DFT results

r2SCAN predicts that Ag2Ga2Al3 (P-1) has a reflectivity for light of wavelength 450 nm of 78 %, a reflectivity for light of wavelength 550 nm of 79 %, a reflectivity for light of wavelength 633 nm of 80 % and a reflectivity for light of wavelength 650 nm of 80 %.
r2SCAN predicts that AlAuAg2 (C2/m, monoclinic) has a reflectivity for light of wavelength 450 nm of 65 %, a reflectivity for light of wavelength 550 nm of 67 %, a reflectivity for light of wavelength 633 nm of 69 % and a reflectivity for light of wavelength 650 nm of 70 %.
r2SCAN gives Zn3Y2Si (Pmm2, orthorhombic) a reflectivity for light of wavelength 450 nm of 31 %, a reflectivity for light of wavelength 550 nm of 42 %, a reflectivity for light of wavelength 633 nm of 53 % and a reflectivity for light of wavelength 650 nm of 54 %.
r2SCAN predicts that Zn2PdTa (P4/mmm, tetragonal) has a reflectivity for light of wavelength 450 nm of 40 %, a reflectivity for light of wavelength 550 nm of 51 %, a reflectivity for light of wavelength 633 nm of 57 % and a reflectivity for light of wavelength 650 nm of 60 %.
r2SCAN predicts that In8ZnSr2 (P4/mmm, tetragonal) has a reflectivity for light of wavelength 450 nm of 76 %, a reflectivity for light of wavelength 550 nm of 77 %, a reflectivity for light of wavelength 633 nm of 80 % and a reflectivity for light of wavelength 650 nm of 80 %.
r2SCAN predicts that Pd2ZrLa (P4/mmm, tetragonal) has a reflectivity for light of wavelength 450 nm of 43 %, a reflectivity for light of wavelength 550 nm of 49 %, a reflectivity for light of wavelength 633 nm of 50 % and a reflectivity for light of wavelength 650 nm of 50 %.
r2SCAN predicts that ZnFe4Nb (F-43m, cubic) has a reflectivity for light of wavelength 450 nm of 52 %, a reflectivity for light of wavelength 550 nm of 60 %, a reflectivity for light of wavelength 633 nm of 56 % and a reflectivity for light of wavelength 650 nm of 56 %.
r2SCAN gives SnAlLa2 (Amm2, orthorhombic) a reflectivity for light of wavelength 450 nm of 48 %, a reflectivity for light of wavelength 550 nm of 48 %, a reflectivity for light of wavelength 633 nm of 45 % and a reflectivity for light of wavelength 650 nm of 45 %.